Calculated properties

Task: estimate the HISS result for the Ge dangling bond backed by Si_2Ge, with added F, in the interface region of SiO2 on a strain-relaxed Si0.5Ge0.5(001) substrate (0.5 Å into the Si0.5Ge0.5 from interface 2) (remark: one site in one model; one charge is only metastable; a lower structure may be missing; the same calculation in HSE06 missed its lab check).
Answer: Et − Ev (+2/0), Si0.5Ge0.5 -1.32 eV